Q: What does B3LYP-D4/C-PCM give for the intermediate in the aqueous cleavage of the Si-Si bond of SiF3-Si(SiH3)2GeH3 (a cluster model of SiGe) by water (3 further explicit waters, in pure water, associative path; at this point: adduct)?
A: The length of the Si–Si bond to the leaving group is 2.347 angstrom, the internuclear separation R(Si–O) of the new bond is 1.694 angstrom and the angle subtended at the central atom by the added group and the leaving group is 123 deg.

Q: What does B3LYP-D4/C-PCM give for the transition state in the aqueous cleavage of the Si-Si bond of SiH3-SiH3 (a cluster model of silicon) by HF2⁻ (6 further explicit waters, etchant at 1 mol/L, direct path with no adduct; at this point: Si-F forms, Si-Si breaks and 2 H transfers)?
A: The length of the Si–Si bond to the leaving group is 3.335 angstrom, the magnitude of the imaginary frequency ν‡ is 765 cm⁻¹, the r(Si–F, forming) is 1.654 angstrom and the ∠(forming bond, bond to LG) is 169 deg.

Q: What does B3LYP-D4/C-PCM give for the first transition state in the aqueous oxidation of the Si-Si bond of Si(OH)3-Si(SiH3)2GeH3 (a cluster model of SiGe) by H2O2 (3 further explicit waters, etchant at 1 mol/L, multistep oxidation; at this point: Si-O forms and H transfer)?
A: The length of the Si–Si bond to the leaving group is 2.364 angstrom, the magnitude of the imaginary frequency ν‡ is 457 cm⁻¹, the r(Si–O, forming) is 2.016 angstrom and the ∠(forming bond, bond to LG) is 84 deg.

Q: What does B3LYP-D4/C-PCM give for the intermediate in the aqueous cleavage of the Si-Si bond of SiH(SiH3)2-SiH3 (a cluster model of silicon) by F⁻ (6 further explicit waters, etchant at 1 mol/L, direct path with no adduct; at this point: with the bond broken and a new group on the center)?
A: The length of the Si–Si bond to the leaving group is 6.165 angstrom, the internuclear separation R(Si–F) of the new bond is 1.680 angstrom and the angle subtended at the central atom by the added group and the leaving group is 138 deg.